Simulation summary

formula, case, method, remark, O contribution to the conduction band minimum [%], CB edge exchange splitting (minority spin minus majority spin) [eV]
"heavily oxygen-doped AlAs (F-43m, 1.4×10²¹ dopant atoms/cm³ on 6.25% of the arsenic sites)", "regular array of uncharged dopant atoms, r2SCAN-optimized cell of the undoped host, site point group 3m, spin-orbit effects omitted", TASK on r2SCAN geometries, not checked against measurements, 0.9, 0.148